GGA-PBEsol predicts that orthorhombic Fe2NiPtGe8 in No. 71 (with the lattice vectors of Fe2CoNiGe8) has a density of states within about 0.4 eV of the Fermi level of 0.398 states/eV per atom, a spin polarisation near the Fermi level of -2.42 % and a largest spin moment on one atom of 0.693 μB.
r2SCAN+SOC gives Rb4In4As3P in P1 a mean electron mass of 0.22 m_e.